DFT results

According to r²SCAN+rVV10, H2O adsorbed on a full inhibitor layer of diethyl sulfide (bound by Et2S → C2H5S* + C2H5*; 2.7 per nm²) on clean W(110) surface (1.48 nm² surface unit cell) (remark: the reference surface relaxed to a lower form) has a shortest distance from the molecule's H to the surface's W of 2.96 Å and a net QTAIM (Bader) charge of the adsorbed species of -0.06 e.